DFT results

At the r²SCAN + spin-orbit coupling level, CB electrons in ordered Hg0.5Cd0.5Te (#31) (remark: The undoped crystal's own electrons and holes change the coefficient by 10 μV/K or more up to 10¹⁸ per cm³ at 600 K and up to 10¹⁸ at 900 K, and the second set's often at heavier doping and lower temperature too. Those values hang on the gap, and on giving electrons and holes the same relaxation time. r2SCAN usually makes a gap too narrow. HSE06 gives these bands a gap of 0.45 eV) shows a thermopower S with 1e+18 carriers/cm³ at 600 K of -127 uV/K and a thermopower S with 1e+19 carriers/cm³ at 600 K of -77 uV/K.
According to r²SCAN + spin-orbit coupling, hole transport in LiSiBO4 (#82) has a thermopower S with 1e+18 carriers/cm³ at 600 K of 857 uV/K, a thermopower S with 1e+19 carriers/cm³ at 600 K of 659 uV/K, a thermopower S with 1e+20 carriers/cm³ at 600 K of 461 uV/K and a thermopower S with 1e+21 carriers/cm³ at 600 K of 266 uV/K.
According to r²SCAN + spin-orbit coupling, CB electrons in Zr3Ni3Sb4 (#220) (remark: The undoped crystal's own electrons and holes change the coefficient by 10 μV/K or more up to 10¹⁹ per cm³ at 600 K and up to 10¹⁹ at 900 K, and the second set's often at heavier doping and lower temperature too. Those values hang on the gap, and on giving electrons and holes the same relaxation time. HSE06 gives these bands a gap of 0.55 eV) has a thermopower S with 1e+18 carriers/cm³ at 600 K of -304 uV/K, a thermopower S with 1e+19 carriers/cm³ at 600 K of -342 uV/K, a thermopower S with 1e+20 carriers/cm³ at 600 K of -170 uV/K and a thermopower S with 1e+21 carriers/cm³ at 600 K of -63 uV/K.
At the r²SCAN + spin-orbit coupling level, CB electrons in orthorhombic-I hafnia shows a thermopower S with 1e+18 carriers/cm³ at 600 K of -723 uV/K, a thermopower S with 1e+19 carriers/cm³ at 600 K of -525 uV/K, a thermopower S with 1e+20 carriers/cm³ at 600 K of -327 uV/K and a thermopower S with 1e+21 carriers/cm³ at 600 K of -139 uV/K.
According to r²SCAN + spin-orbit coupling, holes in TbAgSe2 (I41md) (remark: The undoped crystal's own electrons and holes change the coefficient by 10 μV/K or more up to 10¹⁸ per cm³ at 900 K, and the second set's often at heavier doping and lower temperature too. Those values hang on the gap, and on giving electrons and holes the same relaxation time. r2SCAN usually makes a gap too narrow. In the DFT code and without spin-orbit coupling, HSE06 gives these bands a gap of 1.43 eV) has a thermopower S with 1e+18 carriers/cm³ at 600 K of 636 uV/K, a thermopower S with 1e+19 carriers/cm³ at 600 K of 438 uV/K, a thermopower S with 1e+20 carriers/cm³ at 600 K of 242 uV/K and a thermopower S with 1e+21 carriers/cm³ at 600 K of 66 uV/K.
According to HSE06 + spin-orbit coupling, hole transport in calcium nitride chloride (Ca2NCl) (#166) (remark: The holes are so heavy that they may hop rather than move in bands, which the calculation assumes) has a thermopower S with 1e+18 carriers/cm³ at 600 K of 904 uV/K, a thermopower S with 1e+19 carriers/cm³ at 600 K of 705 uV/K, a thermopower S with 1e+20 carriers/cm³ at 600 K of 507 uV/K and a thermopower S with 1e+21 carriers/cm³ at 600 K of 308 uV/K.
At the r²SCAN + spin-orbit coupling level, hole transport in Y3AuO6 (#2) shows a thermopower S with 1e+18 carriers/cm³ at 600 K of 744 uV/K, a thermopower S with 1e+19 carriers/cm³ at 600 K of 545 uV/K, a thermopower S with 1e+20 carriers/cm³ at 600 K of 349 uV/K and a thermopower S with 1e+21 carriers/cm³ at 600 K of 164 uV/K.
According to r²SCAN + spin-orbit coupling, CB electrons in ScGeF7 (#11) has a thermopower S with 1e+18 carriers/cm³ at 600 K of -698 uV/K, a thermopower S with 1e+19 carriers/cm³ at 600 K of -500 uV/K, a thermopower S with 1e+20 carriers/cm³ at 600 K of -302 uV/K and a thermopower S with 1e+21 carriers/cm³ at 600 K of -112 uV/K.
According to r²SCAN + spin-orbit coupling, electrons in Sn(BF4)2 (C2/m) has a thermopower S with 1e+18 carriers/cm³ at 600 K of -629 uV/K, a thermopower S with 1e+19 carriers/cm³ at 600 K of -431 uV/K, a thermopower S with 1e+20 carriers/cm³ at 600 K of -239 uV/K and a thermopower S with 1e+21 carriers/cm³ at 600 K of -83 uV/K.
According to r²SCAN + spin-orbit coupling, CB electrons in ilmenite-type zinc metagermanate (#148) has a thermopower S with 1e+18 carriers/cm³ at 600 K of -411 uV/K, a thermopower S with 1e+19 carriers/cm³ at 600 K of -220 uV/K and a thermopower S with 1e+20 carriers/cm³ at 600 K of -74 uV/K.
According to HSE06 + spin-orbit coupling, holes in alpha-B2O3 (P3121) (remark: The holes are so heavy that they may hop rather than move in bands, which the calculation assumes) has a thermopower S with 1e+18 carriers/cm³ at 600 K of 912 uV/K, a thermopower S with 1e+19 carriers/cm³ at 600 K of 714 uV/K, a thermopower S with 1e+20 carriers/cm³ at 600 K of 515 uV/K and a thermopower S with 1e+21 carriers/cm³ at 600 K of 318 uV/K.
At the r²SCAN + spin-orbit coupling level, CB electrons in TiP-type hafnium phosphide (remark: The undoped crystal's own electrons and holes change the coefficient by 10 μV/K or more up to 10²¹ per cm³ at 300 K, up to 10²¹ at 600 K and up to 10²¹ at 900 K, and the second set's often at heavier doping and lower temperature too. Those values hang on the overlap, and on giving electrons and holes the same relaxation time. r2SCAN can close a real gap) shows a thermopower S with 1e+18 carriers/cm³ at 600 K of -25 uV/K, a thermopower S with 1e+19 carriers/cm³ at 600 K of -25 uV/K, a thermopower S with 1e+20 carriers/cm³ at 600 K of -26 uV/K and a thermopower S with 1e+21 carriers/cm³ at 600 K of -27 uV/K.